First-principles data

Task: estimate the DFT (PBEsol) result for In_6 cluster on the clean TiN(100) surface (unreacted with the surface) (remark: the same calculation in r2SCAN+rVV10 missed its lab check; a larger cell may hold a lower, longer shape).
Answer: energy of the heaped or upright form less the flat-lying form 0.18 eV

Q: What does HSE06+D3(BJ)//r2SCAN+rVV10 give for a cluster of 2 tungsten atoms on the (101) face of α-cristobalite SiO2 bearing 4.9 silicon-bound CH3 groups per square nanometer (unreacted with the surface) (remark: the same calculation in r2SCAN+rVV10 missed its lab check)?
A: The energy of the heaped or upright form less the flat-lying form is -0.09 eV.